Computed values

AgMg5 [I4/mcm] by TM -> density of states within about 0.4 eV of the Fermi level 0.388 states/eV per atom
V9MoW [Cm], at 4.5 GPa by r2SCAN meta-GGA -> density of states within about 0.4 eV of the Fermi level 1.290 states/eV per atom
KLuO2 [R-3m] by DFT (PBEsol) -> volume 17.6 Å³ per atom
Ba6N6ORe2 [R-3], +1.6% (0001) biaxial strain by HSE06 hybrid DFT -> calculated band gap 0.00 eV
Cu3V [Pm-3m] by DFT (PBEsol) -> volume 12.4 Å³ per atom
Mo2S2SeTe, sheet by evGW0@r2SCAN -> calculated band gap 2.23 eV
Ba2FeH6 [Fm-3m] by DFT (PBEsol) -> elastic constant C44 17.22 GPa, median energy of the optical transitions 6.354 eV, Poisson's ratio (Hill average) 0.300, longitudinal speed of sound in a polycrystal 3.977 km/s, transverse speed of sound in a polycrystal 2.127 km/s, elastic Debye temperature 301.3 K
C2H2N2S2 [Pbca], at 3 gigapascals by evGW0@r2SCAN (remark: doubtful: the cells may differ in a second way, such as a distortion that only some of them made, so their differences needn't come from the stated change) -> calculated smallest direct gap 4.937 eV
AlCu2GaSe4 [I-4] by HSE06 hybrid DFT -> lattice constant a 5.654 Å, lattice constant c 11.09 Å, density 5.056 g/cm³, mean distance to the nearest neighbour 2.419 Å
Ag2Pt3Ti [Cmmm] by DFT-LDA -> density of states within about 0.2 eV of the Fermi level 0.423 states/eV per atom
Ba5Ga [P4/mmm] by PET-OMat-S (machine-learned potential) -> shear modulus (Hill average) 7.55 GPa, Young's modulus (Hill average) 18.36 GPa, elastic constant C11 26.45 GPa, elastic constant C12 2.66 GPa, elastic constant C13 5.59 GPa, elastic constant C33 17.44 GPa
Ag2BeGeSe4 [Ama2] by r2SCAN meta-GGA -> volume 23.5 Å³ per atom